We ran r2SCAN meta-GGA on lead(II) zirconate in P4mm, #99 and found that its heat of formation is -2.78 eV/atom.
When an isolated sheet of molybdenum(IV) oxide is calculated with DFT (PBEsol), the heat of formation is -2.03 eV/atom.
We ran WC on cubic perovskite strontium tin oxide (remark: doubtful: it includes the strain energy of another functional's geometry) and found that its heat of formation is -2.25 eV/atom.
When Y2NBr3 in Ibam, #72 is calculated with DFT (PBEsol), the heat of formation is -1.98 eV/atom.
We ran DFT (PBEsol) on Hf3MoC4 in Pm-3m and found that its heat of formation is -0.74 eV/atom.
We ran DFT (PBE) on CoW15 in Pm-3m, #221 (remark: doubtful: it includes the strain energy of another functional's geometry) and found that its heat of formation is 0.09 eV/atom.
We ran MACE-MPA-0+D3(BJ) (machine-learned potential) on LiCaHGeO4 in P21 and found that its heat of formation is -2.29 eV/atom.
We ran PET-OMat-S (machine-learned potential) on MoHfSi in Pnma, #62 and found that its heat of formation is -0.70 eV/atom.
We ran PET-OMAD-S (machine-learned potential) on Mg2HgPAs in P3m1 and found that its heat of formation is -0.36 eV/atom.
We ran optB86b-vdW on HgZnO2 in P3m1 (remark: doubtful: it includes the strain energy of another functional's geometry) and found that its heat of formation is -0.88 eV/atom.
We ran r2SCAN meta-GGA on HVO2 in Cmcm, #63 and found that its heat of formation is -2.02 eV/atom.
We ran SevenNet-l3i5 (machine-learned potential) on MoZrTe8 in P422, #89 and found that its heat of formation is -0.34 eV/atom.